Simulation summary

- beta-GaAlO3 (C2/m), N substituting for O (next to 3 Al and 1 Ga), 5.56% N: PBE lattice constant a 12.25 Å, lattice constant b 2.999 Å, lattice constant c 5.793 Å, mean distance from the doped site to its 4 nearest neighbours 2.010 Å, change in volume per atom 0.886 %
- Al$_{2}$InYSc$_{2}$N$_{6}$ (P1, no. 1): PBE lattice constant a 5.203 Å, lattice constant b 6.028 Å, lattice constant c 6.053 Å
- InCuPI (I2$_{1}$2$_{1}$2$_{1}$, no. 24): PBE lattice constant a 5.870 Å, lattice constant b 6.112 Å, lattice constant c 12.53 Å
- Ga$_{3}$PAs$_{2}$ (P3m1, no. 156), selenium substitutional on phosphorus (site 1 of 2), 1 in 6: PBEsol lattice constant a 3.990 Å, lattice constant c 19.32 Å, mean distance from the doped site to its 4 nearest neighbours 2.563 Å, change in volume per atom 1.903 %